DFT results

compound & space group & system & theory & result & measured \\
\hline
Pb3C2Ge & P6_3mc & - & PBEsol & density 8.871 g/cm^3; average nearest-neighbor distance ⟨d_NN⟩ 2.361 angstrom; cell parameter a 3.894 angstrom; cell parameter along the c axis 20.48 angstrom; average distance from the Pb site to its first coordination shell 2.341 angstrom & - \\
Zr5Nb2N7 & C2/m & - & PBE & density 7.461 g/cm^3; average nearest-neighbor distance ⟨d_NN⟩ 2.239 angstrom; cell parameter a 10.64 angstrom; unit-cell parameter b 3.210 angstrom; cell parameter along the c axis 9.684 angstrom; β (conventional cell) 95.35 degrees & - \\
Ge3Sn & P3m1 & - & LDA & density 5.603 g/cm^3; average nearest-neighbor distance ⟨d_NN⟩ 2.498 angstrom; cell parameter a 4.123 angstrom; cell parameter along the c axis 13.55 angstrom; mean distance between the tin site and the 4 closest atoms 2.578 angstrom & - \\
AuO2 & I41/amd & - & r2SCAN & density 9.261 g/cm^3; average nearest-neighbor distance ⟨d_NN⟩ 2.016 angstrom; cell parameter a 4.168 angstrom; cell parameter along the c axis 9.454 angstrom; shortest interatomic distance involving Au 2.016 angstrom & - \\
TiPtTe4 & P2/m & - & PBE+D3(BJ) & density 8.192 g/cm^3; average nearest-neighbor distance ⟨d_NN⟩ 2.723 angstrom; cell parameter a 5.813 angstrom; unit-cell parameter b 3.914 angstrom; cell parameter along the c axis 6.711 angstrom; β (conventional cell) 90.47 degrees & - \\
CuAu-ordered Ga0.5Al0.5N & P-4m2 & - & PBEsol & density 4.737 g/cm^3; average nearest-neighbor distance ⟨d_NN⟩ 1.909 angstrom; cell parameter a 3.143 angstrom; cell parameter along the c axis 4.426 angstrom; mean distance between the nitrogen site and the 4 closest atoms 1.922 angstrom & - \\
SnIn2Se4 & I-4m2 & - & PBEsol & density 6.151 g/cm^3; average nearest-neighbor distance ⟨d_NN⟩ 2.717 angstrom; cell parameter a 5.711 angstrom; cell parameter along the c axis 10.99 angstrom; mean distance between the indium site and the 6 closest atoms 2.805 angstrom & - \\
hexagonal LaBr3 & P63/m & - & PBE & density 4.867 g/cm^3; average nearest-neighbor distance ⟨d_NN⟩ 3.102 angstrom; cell parameter a 8.145 angstrom; cell parameter along the c axis 4.497 angstrom; mean distance between the bromine site and the 11 closest atoms 3.514 angstrom & density 5.1 g/cm³, a = 7.97, c = 4.51 Å (Y(OH)3 type) \\
CdMnSSe & P3m1 & ferromagnetic (10-11) planes stacked antiferromagnetically & PBE & density 4.533 g/cm^3; average nearest-neighbor distance ⟨d_NN⟩ 2.467 angstrom & - \\
RuPdSi2 & P2_1 & - & PBEsol & density 8.347 g/cm^3; average nearest-neighbor distance ⟨d_NN⟩ 2.451 angstrom; cell parameter a 4.716 angstrom; unit-cell parameter b 4.709 angstrom; cell parameter along the c axis 4.726 angstrom; β (conventional cell) 91.73 degrees & - \\
ordered Si0.5Ge0.5 & P6_3/mmc & - & PBEsol & density 4.727 g/cm^3; average nearest-neighbor distance ⟨d_NN⟩ 2.606 angstrom; cell parameter a 3.723 angstrom; cell parameter along the c axis 5.896 angstrom; mean distance between the silicon site and the 6 closest atoms 2.606 angstrom & - \\
CSi7 & Pm & - & PBE & density 2.482 g/cm^3; average nearest-neighbor distance ⟨d_NN⟩ 2.165 angstrom; cell parameter a 7.382 angstrom; unit-cell parameter b 3.664 angstrom; cell parameter along the c axis 10.95 angstrom; β (conventional cell) 109.5 degrees & - \\